Q: What does rev-vdW-DF2 give for CHC adspecies on the Si termination of NbSi2(10-12)?
A: The net Bader charge on the adsorbate is -2.32 e, the work function change on adsorption (one adsorbate per 1.53 nm²) is -0.09 eV and the highest harmonic wavenumber of the adsorbate is 2996 cm-1.

Task: estimate the rev-vdW-DF2 result for Ru(CH3NC(CH3)NCH2)(Me-amd)(CO)2 adsorbed on Ru(10-11) (Me-amd: N,N'-dimethylacetamidinate).
Answer: net Bader charge on the adsorbate -1.50 e, work function change on adsorption (one adsorbate per 1.59 nm²) -0.83 eV and highest harmonic wavenumber of the adsorbate 3087 cm-1

Task: estimate the r2SCAN+rVV10 result for NO on Ir(111) with one fcc-hollow O per four surface Ir atoms in a (2×2) arrangement (coverage 0.98 per nm², intact).
Answer: net Bader charge on the adsorbate -0.16 e, work function change on adsorption -0.26 eV and magnitude of the adsorbate's Hirshfeld spin moment 0.00 μB

Task: estimate the rev-vdW-DF2 result for ring-C5 adsorbed on Rh(211) (ring-C5: a ring of bare carbon atoms) (remark: the surface itself rearranges).
Answer: net Bader charge on the adsorbate -0.95 e, work function change on adsorption (one adsorbate per 1.07 nm²) -0.11 eV and highest harmonic wavenumber of the adsorbate 1044 cm-1

Q: What does r2SCAN+rVV10 give for SiMe3Cl adsorbed on Si(100)-(2×1), with one H on each dimer atom (coverage 0.85 per nm², intact)?
A: The net Bader charge on the adsorbate is -0.01 e and the vacuum level shift on adsorption is -0.30 eV.

Task: estimate the r2SCAN+rVV10 result for In(EtCp) adsorbed on α-cristobalite SiO2(101) with 4.9 single silanols per nm² (coverage 0.61 per nm², intact).
Answer: net Bader charge on the adsorbate 0.06 e and vacuum level shift on adsorption -0.44 eV

Q: What does r2SCAN+rVV10 give for trisilylamine adsorbed on a free sheet of graphene (coverage 0.77 per nm², intact)?
A: The net Bader charge on the adsorbate is 0.00 e and the work function change on adsorption is 0.11 eV.

Q: What does rev-vdW-DF2 give for the CH3CH(CH3)NCCHNC(C)CH3 adsorbate on the Al/Co-terminated CoAl(110) facet?
A: The net Bader charge on the adsorbate is -2.40 e, the work function change on adsorption (one adsorbate per 1.6 nm²) is -0.81 eV and the highest harmonic wavenumber of the adsorbate is 3048 cm-1.

Task: estimate the rev-vdW-DF2 result for adsorbed NH2 on Pt(111).
Answer: net Bader charge on the adsorbate -0.12 e, work function change on adsorption (one adsorbate per 1.29 nm²) -0.51 eV and highest harmonic wavenumber of the adsorbate 3434 cm-1

Task: estimate the rev-vdW-DF2 result for CHCHC adsorbed on Co(0001).
Answer: net Bader charge on the adsorbate -0.89 e, work function change on adsorption (one adsorbate per 0.85 nm²) -0.42 eV and highest harmonic wavenumber of the adsorbate 3002 cm-1

Q: What does rev-vdW-DF2 give for MoO2Cl2 on Si-terminated tetragonal MoSi2(112) with 12.1 preadsorbed O atoms per nm² (1.24 nm² cell) (remark: the surface itself rearranges; an adsorbed state may be short-lived; it may split as it lands; the layer has a lower arrangement that the search missed; may include a further rebuilding of the surface)?
A: The net Bader charge on the adsorbate is -0.42 e, the work function change on adsorption is -0.21 eV and the highest harmonic wavenumber of the adsorbate is 1001 cm-1.

Q: What does rev-vdW-DF2 give for TiI adsorbed on the silicon-terminated (021) face of the C49 polymorph of TiSi2 (a axis shortest, b axis longest)?
A: The net Bader charge on the adsorbate is 0.65 e, the work function change on adsorption (one adsorbate per 1.36 nm²) is 0.19 eV and the highest harmonic wavenumber of the adsorbate is 312 cm-1.